At the r2SCAN on r2SCAN+rVV10 geometries level, a surface Hf atom (bonded to 5 O and N, and to F of the adsorbate; 1.1 Å below the adsorbate-free surface's top heavy atom) beside reacted XeF2 (split into Xe (with no bond to the surface) and 2 × F (on Hf)) on aminated m-HfO2(001) (3.8 μ-NH2 nm⁻², 3.8 μ-OH nm⁻²) (adsorbed at an areal density of 0.95/nm²) (remark: the surface is metastable, as it has a lower form; other products may be lower) shows a Bader charge on Hf in the ground state of 2.65 e and a final-state Bader charge of Hf, including the core-hole charge of 2.80 e.